- gas-phase reaction Al(N(CH3)2)2(MeCp) → Al(N(CH3)2)(CH3N)(MeCp) + CH3: a collision-limit estimate on CCSD(T)//PBE0-D3(BJ) with Lindemann falloff (remark: not checked against measurements) log10 of the upper limit to the rate constant in s⁻¹ at 300 °C in 100 Pa of N2 -11.9
- diamond cubic silicon, Hf_{i}, charge +1, spin 3/2, about Td symmetry, nucleus: Si with 4 Si at 2.34 to 2.46 Å and 1 Hf at 2.80 Å, 2.8 Å from the atom with the most spin, mean of 6 alike: HSE (remark: the isotropic part lacks core polarization) ²⁹Si A-tensor principal component of least magnitude 3.84 MHz, ²⁹Si hyperfine parameter A2 (principal values ordered by magnitude) 3.91 MHz, largest-magnitude principal value of the ²⁹Si hyperfine tensor -8.27 MHz
- gaseous PtF6, name: platinum hexafluoride: ωB97M-V without VV10//ωB97X-D3(BJ) dipole moment μ 0.00 D
- gas-phase dissociative electron attachment e⁻ + Si(OH)3(OEt) → Si(OH)3⁻ + OEt: r2SCAN-D4//ωB97X-D3(BJ) (remark: not checked against measurements; a structure keeps a stray imaginary mode) reaction threshold energy from thermochemistry at 0 K 3.83 eV
- wurtzite GaN with Sb on 25% of the cation sites, stress-free, one quasi-random Ga36Sb12N48 cell, lowest unconstrained path found for polarization reversal in 48 formula units: r2SCAN+rVV10 (remark: not checked against measurements; the saddle is unconfirmed) polarization reversal barrier 47.1 meV per formula unit
- ruthenium (space group P6_3/mmc, hexagonal), diffusion of interstitial B, at the highest-energy transition state for diffusion along [001], B coordinated by 3 Ru: r²SCAN lower vibrational energy ħω of B perpendicular to the migration path (host atoms fixed) 104 meV, higher B vibrational frequency ħω normal to the jump path in a rigid host lattice 104 meV
- SiHF* dissociation to SiH* + F* at the (111) surface of rhodium: rev-vdW-DF2 (remark: not checked against measurements) reaction energy for separately adsorbed reactants and products 1.00 eV
- aqueous cleavage of the Si-N bond of Si(NH2)3-NHSiH3 (a cluster model of silicon nitride) by H2O2 (keeping its O-O bond), explicit solvation by 3 further H2O, 1 mol dm⁻³ etchant, by an associative mechanism: LC-ωPBE-D3(BJ)/SMD//B3LYP-D4 (remark: this method missed its lab check) G(product complex) − G(separated reactants) at 25 °C -40.0 kJ/mol
- monoclinic ZrO2 (space group P21/c), Os on Zr's site, net spin 0 μB at charge -2 and 1 μB at charge -3, in a metastable form at charge -2: HISS (remark: one charge is never the lowest (negative U)) configuration-coordinate difference ΔQ between the q = -2 and q = -3 equilibrium geometries 17.79 amu^½ Å, max. atomic displacement, -2/-3 1.23 Å
- amorphous Al2O3 film surface with an areal OH density of 7.2/nm², full inhibitor layer of benzenethiol (bound by PhSH + OH* → C6H5S* + H2O), grafting density 2.7 molecules/nm², 1.11 nm² simulation cell: r2SCAN+rVV10 (remark: one patch of a glass that a learned potential made; the full layer is unfavourable at 200 °C and 100 Pa; the slab has a lower form) mean d_S-Al at the adsorbate-surface interface 2.28 Å, mean fragment charge (Bader) for the largest adsorbed piece of a molecule -0.76 e, Δμ per cell vs. the uninhibited surface (positive for positive end outward) -0.24 e Å
- nickel monosilicide (space group Pnma, orthorhombic), MnP-type, b < a < c, equibiaxial tensile strain in the (010) plane, relaxed along the plane normal: r²SCAN strain energy Es at biaxial strain ε = 20% 302.2 meV atom⁻¹
- amorphous form of Ti37Al27C36, non-spin-polarized: r²SCAN (remark: not checked against measurements; a learned potential made the glass; rough, from one cell) bulk modulus 140 GPa
- [In(NH3)2(H2O)4]³⁺ complex in water, octahedral, S = 0: B3LYP-D4/C-PCM with no outer waters O–H bond length for the most positively charged H 0.973 Å, zero-point vibrational energy 460.8 kJ/mol, indium coordination number (CN) 6
- zinc telluride (space group F-43m, cubic), substitutional Sb on the Te site at the (111) intrinsic stacking fault, in the q = -1 charge state: r²SCAN (remark: not checked against measurements) dopant segregation energy at the site closest to the fault plane, taken from the side of the polar fault with the lower dopant energy, negative values meaning segregation is favored 0.026 eV, dopant segregation energy at the most favorable site near the fault, taken from the side of the polar fault with the lower dopant energy, negative values meaning segregation is favored 0.011 eV
- SiH2 adsorbed on Si-terminated ZrSi2(021) (axes c < a < b): RPBE//rev-vdW-DF2 (remark: the same calculation in rev-vdW-DF2 missed its lab check) energy of formation from SiH4(g) and H2(g) -0.43 eV
- amorphous InGaZnO4 cooled from the melt at 3 K/ps, Ga atom (bonded to 5 O; 3.76 Å from the defect) at interstitial H (charge -1; as a hydroxyl; nearest metals Ga at 2.4 Å, Zn at 2.5 Å, Ga at 2.5 Å, Zn at 2.7 Å and Zn at 2.8 Å): r²SCAN (remark: such values missed their lab check; a learned potential made the glass; it may ionize in a larger cell; metals trap two of the electrons, and in HSE06 such forms are almost never as stable as charge +1; includes a lasting rearrangement of the glass) C_Q(⁷¹Ga) -9.7 MHz, quadrupolar asymmetry parameter ηQ 0.58